Calculated properties

According to DFT (r2SCAN), a-Al2O3 with a Zr3Pd metal gate (remark: a learned potential made the glass) has a work function of the metal surface exposed by separating the interface of 3.423 eV and a work of adhesion Wad for rigid separation of 3.688 J/m2.